Calculated properties

Calculations on Ag2CuPO4 (P1) with HSE06 yield a computed smallest direct gap of 2.22 eV and a computed band gap including spin-orbit coupling of 1.60 eV.
With r2SCAN, we obtain for PbFCl-type FNdS an elastic stiffness C11 of 180 GPa, an elastic stiffness C12 of 69.4 GPa, an elastic stiffness C13 of 77.8 GPa, an elastic stiffness C33 of 157 GPa, an elastic stiffness C44 of 55.1 GPa and an elastic stiffness C66 of 69.3 GPa.